First-principles data

1. AB-type thermal ALD of Mo on Mo(110) (A = MoHCp(CO)3, B = NH3), doses: 10 Pa for 2 s then 100 Pa for 10 s, with 5 s purges: a mean-field microkinetic model on optB88-vdW//rev-vdW-DF2 (worse than guessing on published processes) (remark: this model missed its lab check; the model has no sink for the precursor's carbon, so any that stays limits growth; no growth of Mo, with solid C favoured; that may be false, as this functional puts deposition too far uphill; not yet steady) net Mo atom uptake per ALD cycle at 100 °C 0.00 atoms/nm², net Mo atom uptake per ALD cycle at 400 °C 0.023 atoms/nm²